Computed values

Q: What does rev-vdW-DF2 give for the reaction Hf(HCl)(NH2)CpCl* → Hf(NH2)CpCl* + HCl* on Hf/N-terminated HfN(100) (remark: a reactant or product has no intact minimum)?
A: The d$_{TS}$(Hf-Cl), breaking bond is 4.00 Å, the ν‡ (magnitude of the imaginary frequency, fixed slab) is 20 cm⁻¹, the total net Bader charge of the adsorbed species in the TS geometry is -1.72 e and the ΔE$_{ZPE}$‡ for the forward reaction is 0.00 eV.